The (110) facet of Ca2Ni3O8 (No. 12) (slab thickness = 15.0 Å) was studied in PBEsol, where its electron affinity χ equals 4.96 eV.
The (110) surface of LaAgInGa (F-43m) (12.6 Å film) was studied in HSE06, where its work function Φ equals 3.67 eV.
The (100) facet of CoH3Sc (No. 63) (slab thickness = 6.9 Å) was studied in LDA, where its electron affinity χ equals 3.14 eV.
HfMgSc2 (No. 123) was studied in PBEsol, where its formation enthalpy equals -0.03 eV atom⁻¹.
Within HSE06, carbon substituting for nitrogen in In3La9N2 (No. 164) (1 of 4 replaced) is found to have a substitution energy of 2.25 eV.
Gallium substituting for aluminum (next to 6 Al and 8 Ru) in Al4CuRu3 (No. 47) (1 of 16 replaced) was studied in r²SCAN, where its substitution energy equals 0.85 eV.
Within r²SCAN, a neutral arsenic-on-indium antisite (site 1 of 4) in Al2AsIn2Sb3 (No. 8) (simulation box of 48 atoms) is found to have an average outward breathing displacement of the defect's nearest neighbours of -0.008 angstrom and a displacement d_max of the most displaced host atom of 0.076 angstrom.
CdGa4Sb4S (R3m) was studied in MACE-MPA-0+D3(BJ) (machine-learned potential), where its elastic stiffness coefficient c44 equals 19.03 GPa, its Poisson's ratio from the Hill-averaged bulk and shear moduli equals 0.317, its polycrystalline longitudinal sound velocity equals 3.937 km/s, its vt (polycrystal) equals 2.037 km/s and its Debye temperature from elastic constants equals 223.4 K.
Within HSE06, a nanosheet of Nb2Se3 (remark: doubtful) is found to have a work function Φ of 5.31 eV.
Al4S3Se2Te (No. 8) was studied in PBEsol, where its volume equals 26.2 Å³ per atom.
Within HSE06, the (100) facet of CuGa2LaMg (No. 119) (slab thickness = 8.5 Å) is found to have a mean density of states in a window of roughly ±0.2 eV centred on EF of 0.382 states/eV per atom.
Within r²SCAN, a neutral S vacancy in Nb4B2SnS (P-6m2) (32-atom cell) is found to have an average outward breathing displacement of the defect's nearest neighbours of 0.019 angstrom and a displacement d_max of the most displaced host atom of 0.040 angstrom.
The (010) facet of PtSr2Zn (No. 38) (slab thickness = 4.4 Å) was studied in r2SCAN-L (remark: doubtful: it includes the strain energy of another functional's geometry), where its surface energy γ equals 0.55 J/m2.
The (001) facet of PtTa8 (No. 69) (slab thickness = 20.5 Å) was studied in PBEsol, where its surface energy γ equals 2.99 J/m2.
Tellurium substituting for selenium (next to 1 Ag) in AgCaLaSe3 (No. 11) (1 of 12 replaced) was studied in mBJ, where its theoretical widest DOS gap near the Fermi level EF equals 1.556 eV and its theoretical highest occupied to lowest unoccupied eigenvalue gap equals 1.556 eV.
The (0001) facet of AgCu8 (No. 148) (slab thickness = 6.3 Å) was studied in HSE06 (remark: doubtful: it includes the strain energy of another functional's geometry), where its surface energy γ equals 1.33 J/m2.